formula, symmetry, theory, theoretical band gap [eV]
Ca3NiAl3Ge2, "P-62m, No. 189", DFT-r2SCAN, 0.00
NbV5Ga6, "P2/m, No. 10", DFT-r2SCAN, 0.00
Zr2NiCu, "Pm, No. 6", DFT-r2SCAN, 0.00
Ca5As3H, "P63/mcm, No. 193", DFT-HSE06, 1.09